Calculations on a (100)-oriented surface of ordered In0.75Ga0.25Te in I-42m (12.4 Å thick film) with GGA-PBEsol yield an electron affinity of 4.6 eV.
With DFT-LDA, we obtain for a (001)-oriented surface of sodium tetrathiostannate (Na4SnS4) in P-421c (3.5 Å thick film) an electron affinity of 3.7 eV.
Calculations on a (11-20)-oriented surface of Zn2BeS3 in P3m1 (7.3 Å thick film) with DFT-LDA yield an electron affinity of 3.6 eV.
With RPBE, we obtain for a (11-20)-oriented surface of ordered InP0.5Sb0.5 in R3m (4.4 Å thick film) an electron affinity of 3.2 eV.
Calculations on a (11-20)-oriented surface of wurtzite indium antimonide (4.6 Å thick film) with DFT-LDA yield an electron affinity of 3.8 eV. As measured, InSb (phase not stated) has an electron affinity of 4.59 eV (77 K).
With r²SCAN, we obtain for a (110)-oriented surface of rutile germanium dioxide in P42/mnm (15.7 Å thick film) an electron affinity of 6.0 eV.
With GGA-PBE, we obtain for the (010) surface of SrMgF4 in Cmc21 (7.4 Å film) an electron affinity of 1.8 eV.
With r²SCAN, we obtain for a (001)-oriented surface of ordered Ge0.25Si0.75 in P2/m (20.1 Å thick hydrogen-passivated film) an electron affinity of 3.7 eV.